DFT results

At the GGA-PBEsol level, a neutral Se interstitial in La6SnP2Se3 in P-1 (36-atom cell, from the pure elements) (remark: doubtful: this method may have relaxed the cell to another structure than the given one) shows a formation energy of -0.07 eV.
At the vdW-DF2 level, an O$_\text{C}$ center in titanium tantalum carbide (Ti$_3$TaC) in C2/m, no. 12 (site fraction 1/6) shows a density of states within about 0.4 eV of the Fermi level of 1.009 states/eV per atom.
At the r²SCAN+SOC level, a Sb$_\text{Rh}^{0}$ center (5-fold site) in barium rhodium palladium antimonide (Ba$_2$Rh$_3$PdSb$_4$) in P-4m2, no. 115 (pure-element reservoirs, 30-atom supercell) (remark: doubtful: it includes the strain energy of another functional's geometry) shows a formation energy of 1.11 eV.
At the PBEsol+D3(BJ) level, a Cs$_\text{i}^{0}$ center in cesium rubidium gold phosphide (CsRbAuP) in Ama2, no. 40 (pure-element reservoirs, 32-atom supercell) (remark: doubtful: it includes the strain energy of another functional's geometry) shows a formation energy of 1.00 eV.
At the MS1 level, the (101) surface plane of MgYSc$_4$ intermetallic in P4/mmm, no. 123 (9.6-Å-thick slab) shows a density of states within about 0.2 eV of the Fermi level of 1.537 states/eV per atom.
At the rev-vdW-DF2 level, a Sn$_\text{Bi}$ center in CaCuBi intermetallic in P4/nmm, no. 129 (site fraction 1/8) shows a density of states within about 0.4 eV of the Fermi level of 0.195 states/eV per atom.
At the r²SCAN level, the (11-20) surface plane of C2 Se1 Sn1 Zr4 in P-6m2, no. 187 (8.5-Å-thick slab) shows a mean distance to the nearest neighbour of 2.394 Å, a distance between the film's outermost nuclei of 7.665 Å and a shortest distance between two atoms of 2.190 Å.
At the MACE-MPA-0 (machine-learned potential) level, the (11-20) surface plane of C1 Ge3 Sn2 in P3m1, no. 156 (7.9-Å-thick slab) shows a surface energy of 0.59 J/m2.
According to WC, As1 P1 Pt1 Rb4 in C2/m, no. 12 (remark: doubtful: it includes the strain energy of another functional's geometry) has an energy of mixing from Rb4PtAs2 and Rb4PtP2 in the R-3m structure of -1.139 meV/atom.
At the GGA-PBEsol level, La2SbTe3 in P4/nmm (remark: without LO-TO splitting) shows a highest zone-center phonon frequency of 159 cm-1.
At the HSE level, the (001) surface plane of perovskite calcium metaplumbate (11.3-Å-thick slab) shows an ionization energy of 6.83 eV.
At the r²SCAN+D4 level, a Ba$_\text{La}^{0}$ center in Ba$_4$Mg$_5$La intermetallic in P4/mmm, no. 123 (40-atom simulation cell) shows a density of states within about 0.4 eV of the Fermi level of 0.946 states/eV per atom.